DFT results

* Nb3CS2 (P-3m1, trigonal), under 12 GPa pressure: PBEsol DOS near EF (about ±0.4 eV) 0.652 states/eV per atom
* Nb3W3Co6Ag (Cm), +6.75% shear strain between [010] and [001]: PBEsol DOS near EF (about ±0.4 eV) 1.106 states/eV per atom, strain energy per atom 18.51 meV atom⁻¹, shear stress 6.529 GPa